Crystal & Symmetry & System & Functional & Remark & Result & experiment \\
\hline
strontium calcium bismuth oxide (Sr$_2$Ca$_2$Bi$_2$O) & Imm2, orthorhombic & (100)-oriented surface, slab thickness = 4.8 Å & r²SCAN & - & computed direct band gap 0.812 eV & - \\
AlBN$_2$ & R3m, rhombohedral & neutral vacant N site (Va$_{\mathrm{N}}$) (next to 1 B), 28-site supercell, all Δμ = 0 relative to the elemental phases & LDA & doubtful: it includes the strain energy of another functional's geometry & formation enthalpy 5.08 eV & - \\
PbCdSeTe(11$\bar{2}$0) surface & R3m, rhombohedral & slab thickness = 4.3 Å & r2SCAN+rVV10 & - & E$_{vac}$ − E$_{CBM}$ 3.44 eV & - \\
lanthanum yttrium aluminum oxide (LaYAl$_2$O$_6$) & R32, rhombohedral & substitutional Cd on the Al site (Cd$_{\mathrm{Al}}$), on 1 of 8 sublattice sites & PBE0 & doubtful: the cell's symmetry or starting geometry may have kept it from a lower structure & computed widest band gap in the vicinity of the Fermi level 5.811 eV; computed occupied-unoccupied gap 0.000 eV; largest single-site spin moment (m$_{max}$) 0.123 μB & - \\
Ti$_2$GeO$_6$ & C222, orthorhombic & - & PBEsol & - & formation energy from the elements -2.59 eV atom⁻¹ & - \\
Na$_{12}$Au$_2$CuAgO$_8$ & Amm2, orthorhombic & - & PBE & - & computed bandgap energy 1.45 eV & - \\
palladium platinum telluride (PdPtTe$_2$) & R3m, rhombohedral & (11$\bar{2}$0)-oriented surface, slab thickness = 6.0 Å & PW91 & - & work function 4.93 eV & - \\
alpha-TiO(100) surface & - & slab thickness = 5.3 Å & rev-vdW-DF2 & - & density of states within about 0.2 eV of the Fermi energy 0.656 states/eV per atom & - \\
indium telluride (InTe) & R3m, rhombohedral & freestanding sheet, 1 ML & r2SCAN+D3(BJ) & doubtful: it includes the strain energy of another functional's geometry & formation energy from the elements -0.39 eV atom⁻¹ & - \\
ZrSiC$_2$ & P3m1, trigonal & - & PBE & - & computed widest band gap in the vicinity of the Fermi level 0.454 eV; computed occupied-unoccupied gap 0.454 eV & - \\
WMoSe$_3$Te & P3m1, trigonal & - & PBE+D3(BJ) & - & lattice parameter along the a axis 3.331 Å; c lattice constant 13.02 Å & - \\
potassium iodide (KI) & Fm$\bar{3}$m, cubic & (001)-oriented surface, slab thickness = 14.4 Å & PW91 & - & computed bandgap energy 3.92 eV & bulk KI (rocksalt, Fm-3m): band gap = 6.0 eV \\
CdZnSe2 & P3m1 & Bi substituting for Se (next to 3 Cd and 1 Zn), 1 in 16 & r²SCAN & - & substitution energy E$_{sub}$ 2.89 eV & - \\
3R-MoTe$_2$ & - & freestanding sheet, thickness of 2 layers & LDA & doubtful & ionisation energy 4.99 eV & MoTe2 (P63/mmc): ionisation energy = 4.9 eV ((0001) face, photoemission) \\
Sr2HfZrO6 & I4/m & (100) surface, 8.6 Å film & HSE06 & - & E$_{vac}$ − E$_{CBM}$ 1.77 eV & - \\
MnP-type PdSi & - & - & PBE & - & density of states within about 0.2 eV of the Fermi energy 0.273 states/eV per atom & - \\
hafnium zirconium tungsten nitride (Hf$_3$ZrW$_2$N$_6$) & R3, rhombohedral & - & r²SCAN & - & formation energy from the elements -1.06 eV atom⁻¹ & - \\
6R-TaS$_2$ & - & freestanding sheet, 1 ML & PBE+D3(BJ) & - & formation energy from the elements -1.05 eV atom⁻¹ & - \\
NbMoN2 & P-6m2 & - & LDA & doubtful: it includes the strain energy of another functional's geometry & formation energy from the elements -1.02 eV atom⁻¹ & - \\
diamond (C) & - & (110)-oriented surface, hydrogen-terminated film, 10.1 Å thick & revPBE+D3(BJ) & - & E$_{vac}$ − E$_{CBM}$ 0.94 eV & - \\
tin germanide (SnGe) & P6$_3$/mmc, hexagonal & - & r²SCAN & - & Fermi velocity averaged over the Fermi surface 9.711 10⁵ m/s & - \\
Cs2PtI6 & Fm-3m & In substituting for Pt, 1 in 4 & PBEsol & - & lattice parameter along the a axis 11.30 Å; average distance from the impurity site to the 6 nearest atoms 2.918 Å; per-atom volume change ΔV/V$_0$ 0.314 % & - \\
LuOF(0001) surface & R$\bar{3}$m, rhombohedral & slab thickness = 6.2 Å & LDA & - & E$_{vac}$ − E$_{CBM}$ 2.34 eV & - \\
CuPt-ordered InGaAs$_2$ & - & - & PBEsol & - & lattice parameter along the a axis 4.160 Å; c lattice constant 20.45 Å & - \\
Pt$_2$GeSi & - & (100)-oriented film, t$_{film}$ ≈ 8 Å, surface ∥ parent {110}_tet & RPBE & - & density of states within about 0.2 eV of the Fermi energy 0.279 states/eV per atom & - \\
In2NP & P3m1 & (11-20) surface, 3.9 Å film & HSE06 & - & ionisation energy 5.93 eV & - \\
titanium hydride (TiH$_2$) & - & (101)-oriented film, thickness ≈ 8 Å, O substituted for the outermost H & PBE & - & work function 4.87 eV & - \\
SnSi$_2$CGe$_2$(100) surface & Imm2, orthorhombic & slab thickness = 7.5 Å & LDA & - & surface formation energy 1.32 J/m2 & - \\
rock-salt ThN(001) surface & - & slab thickness = 7.7 Å & PBEsol & - & density of states within about 0.2 eV of the Fermi energy 0.370 states/eV per atom & - \\
Mg$_2$Ge$_3$O$_8$ & - & (100)-oriented film, around 10 Å in thickness, indices relative to the ordered structure's axes & PBE+D3(BJ) & - & E$_{vac}$ − E$_{CBM}$ 2.30 eV & - \\
orthorhombic NiGe(100) surface & - & slab thickness = 10.6 Å & PBEsol & - & mean distance to the closest neighbouring atom 2.341 Å; geometric slab thickness excluding atomic radii 9.882 Å; min. internuclear distance 2.305 Å & - \\
yttrium gallium oxide (YGaO$_3$) & R32, rhombohedral & - & r²SCAN & - & formation energy from the elements -2.82 eV atom⁻¹ & - \\